Simulation summary

We ran r²SCAN on HSE06 geometries on Ga on the As site (Ga$_{As}$) in zinc blende GaAs (F$\bar{4}$3m) (charge -1, spin 1/2, about C3v symmetry, nucleus: As with 4 Ga at 2.44 to 2.48 Å, 3.95 Å from the atom with the most spin, mean of 3 alike) (remark: the isotropic part lacks core polarization; in a test radical the isotropic part was over 25% off the all-electron value) and found that its isotropic part of the ⁷⁵As hyperfine interaction is 43.2 MHz and its ⁷⁵As anisotropic hyperfine constant b (A∥ = a + 2b) is 13.9 MHz.